amorphous phase of InGaZnO4 (270 K/ps quench), O atom (bonded to 3 In and 1 Zn; 2.98 Å from the defect) at interstitial H (charge +1; as a hydroxyl; nearest metals Zn at 2.4 Å, Zn at 2.5 Å, Ga at 2.6 Å, In at 2.8 Å and Zn at 2.8 Å)
functional: LAK on r2SCAN geometries
remark: such values missed their lab check; a learned potential made the glass; includes a lasting rearrangement of the glass
¹⁷O QCC (C_Q): 2.91 MHz

Si(100)-(2×1) with two H per dimer, one on each dimer atom, reaction SiCl4 → SiCl3* + Cl* (opening one of the surface's Si-Si bonds), A = 1.18 nm² per cell
functional: ωB97M-V//r2SCAN+rVV10
remark: not checked against measurements; other bonds change too
ΔE, separated reactants → adsorbed products: -0.31 eV

amorphous SiO2 surface with an OH density of 4.1 nm⁻², reaction O-H* + Ru(tmm)(CO)3 → O-Ru(CO)3(tmm·H)* (Ru(tmm)(CO)3 = tricarbonyl(trimethylenemethane)ruthenium) at a full inhibitor layer of trimethoxy(phenyl)silane (bound by SiPh(OMe)3 + H* → SiC8H11O2* + CH4O; 2.1 per nm²), A = 1.45 nm² per cell
functional: HSE06-D3(BJ)//r2SCAN+rVV10
remark: not checked against measurements; one patch of a glass that a learned potential made; the slab has a lower form
apparent activation energy relative to the separated reactants: 1.16 eV
activation barrier relative to the adsorbed state: 1.86 eV
ETS(inhibited) − ETS(uninhibited), each at its best site: 1.05 eV
ΔE, separated reactants → adsorbed products: 0.21 eV

loss of one F atom from adsorbed BH2F to the Ru(0001) surface, leaving BH2* and F*
functional: RPBE//rev-vdW-DF2
remark: a bond is so stretched that an adsorbate may be little more than its pieces
Ea from the adsorbed reactant: 1.47 eV